First-principles data

Formula & Case & Theory & Remark & Result \\
\hline
InGaZnO₄ in the amorphous state & O atom (bonded to 1 In, 1 Ga and 1 Zn at 1.82 to 2.10 Å), defect-free, melt-quenched sample 6 & HSE06 on r2SCAN geometries & such values missed their lab check; a learned potential made the glass & NQCC C_Q for ¹⁷O -3.36 MHz \\
Ru(dmbd)(CO)3 adsorbed on Ru/Si-terminated CsCl-type RuSi(110) & dmbd: 2,3-dimethylbutadiene & RPBE//rev-vdW-DF2 & the same calculation in rev-vdW-DF2 missed its lab check & adsorption energy ΔE_ads (exothermic negative) 0.55 eV; ΔEf [Ru(s), CH₄(g), H₂O(g), H₂(g) reference] 12.74 eV \\
electron-impact dissociative attachment of InF₂Cl gas forming InFCl and F⁻ & - & r2SCAN-D4//ωB97X-D3(BJ) & not checked against measurements & thermochemical onset at 0 K 1.07 eV \\
the reaction CH3C(CH2)NC* → CH2C(CH2)NC* + H* on Ni/Si-terminated NiSi(111) & - & rev-vdW-DF2 & this method missed its lab check; the surface itself rearranges; the barrier may be far too high, as the path may not begin at the reactant's lowest pose & Ea from the adsorbed reactant 1.34 eV \\